DFT results

one hydrogen atom at an oxygen vacancy site in amorphous InGaZnO4 with a low density of 5.53 g/cm³, averaged over 3 sites coordinated by 3 In and 1 Ga, EF at the CBM, referenced to ½O2 and ½H2 / HSE (remark: a learned potential made the glass; not checked against measurements) / formation energy at charge +1: 3.18 eV